According to r²SCAN, Sr2HfTcO6 (Fm-3m) has a per-atom electron population of the occupied Hf(5d) states of 1.9, a normalized first moment of the occupied Hf 5d projected density of states about the VBM of -4.98 eV, a per-atom electron population of the occupied Tc(4d) states of 4.8, a normalized first moment of the occupied Tc 4d projected density of states about the VBM of -3.88 eV, a per-atom electron population of the occupied O(2p) states of 5.1 and a normalized first moment of the occupied O 2p projected density of states about the VBM of -4.05 eV.
According to r²SCAN, Ti₃CuAl₂N (Fd3̄m, cubic) has a per-atom electron population of the occupied N(2p) states of 4.1 and an occupied N 2p band center relative to the Fermi level of -4.93 eV.
At the r²SCAN level, Ti5AuSb3 (P63/mcm) shows a per-atom electron population of the occupied Ti(3d) states of 3.1, an occupied Ti 3d band center relative to the Fermi level of -1.67 eV, a per-atom electron population of the occupied Au(5d) states of 9.6, an occupied Au 5d band center relative to the Fermi level of -5.47 eV, a per-atom electron population of the occupied Sb(5s) states of 1.5 and an occupied Sb 5s band center relative to the Fermi level of -10.46 eV.
According to r²SCAN, La3MgCu2 (P4/mmm) has a per-atom electron population of the occupied La(5d) states of 2.5, an occupied La 5d band center relative to the Fermi level of -1.65 eV, a per-atom electron population of the occupied La(4f) states of 0.2, an occupied La 4f band center relative to the Fermi level of -1.24 eV, a per-atom electron population of the occupied Cu(3d) states of 9.7 and an occupied Cu 3d band center relative to the Fermi level of -3.06 eV.
According to r²SCAN, Sr5Pt2Au (I4/mcm) has a per-atom electron population of the occupied Pt(5d) states of 9.5, an occupied Pt 5d band center relative to the Fermi level of -2.92 eV, a per-atom electron population of the occupied Au(5d) states of 9.9 and an occupied Au 5d band center relative to the Fermi level of -4.39 eV.
At the r2SCAN+rVV10 level, RbNbBr₆ (F4̄3m, cubic) shows a per-atom electron population of the occupied Rb(4p) states of 6.0, a normalized first moment of the occupied Rb 4p projected density of states about the VBM of -9.52 eV, a per-atom electron population of the occupied Nb(4d) states of 3.6, a per-atom electron population of the occupied Br(4p) states of 5.3 and a normalized first moment of the occupied Br 4p projected density of states about the VBM of -1.68 eV.
At the r2SCAN+rVV10 level, C₇H₇ClN₂S (P1̄, triclinic) shows a per-atom electron population of the occupied C(2p) states of 2.7, a normalized first moment of the occupied C 2p projected density of states about the VBM of -5.13 eV, a per-atom electron population of the occupied H(1s) states of 0.6, a normalized first moment of the occupied H 1s projected density of states about the VBM of -6.68 eV, a per-atom electron population of the occupied N(2p) states of 3.9 and a normalized first moment of the occupied N 2p projected density of states about the VBM of -5.82 eV.
According to r2SCAN+U+rVV10, FeGe₂F₆ (C2/c, monoclinic) has a per-atom electron population of the occupied F(2p) states of 5.6 and a normalized first moment of the occupied F 2p projected density of states about the VBM of -5.50 eV.
At the r2SCAN+U level, Ba2CaCoFe2F14 (C2/c) shows a per-atom electron population of the occupied Ba(5p) states of 6.0, a normalized first moment of the occupied Ba 5p projected density of states about the VBM of -10.72 eV, a per-atom electron population of the occupied Co(3d) states of 7.1, a normalized first moment of the occupied Co 3d projected density of states about the VBM of -2.07 eV, a per-atom electron population of the occupied Fe(3d) states of 5.5 and a normalized first moment of the occupied Fe 3d projected density of states about the VBM of -6.62 eV.
According to r²SCAN, Y₄CoGa₃ (Pmm2, orthorhombic) has a per-atom electron population of the occupied Y(4d) states of 2.0, an occupied Y 4d band center relative to the Fermi level of -1.56 eV, a per-atom electron population of the occupied Co(3d) states of 7.8, an occupied Co 3d band center relative to the Fermi level of -2.03 eV, a per-atom electron population of the occupied Ga(4s) states of 1.1 and an occupied Ga 4s band center relative to the Fermi level of -6.31 eV.
According to r2SCAN+U+rVV10, CsTlCoCl4 (P21/m) has a per-atom electron population of the occupied Cs(5p) states of 6.0, a normalized first moment of the occupied Cs 5p projected density of states about the VBM of -6.71 eV, a per-atom electron population of the occupied Tl(6s) states of 1.9, a normalized first moment of the occupied Tl 6s projected density of states about the VBM of -3.18 eV, a per-atom electron population of the occupied Tl(6p) states of 0.8 and a per-atom electron population of the occupied Co(3d) states of 7.2.
At the r2SCAN+rVV10 level, AuGeTe (P2₁/c, monoclinic) shows a per-atom electron population of the occupied Te(5s) states of 1.8, an occupied Te 5s band center relative to the Fermi level of -11.96 eV, a per-atom electron population of the occupied Te(5p) states of 4.2 and an occupied Te 5p band center relative to the Fermi level of -3.71 eV.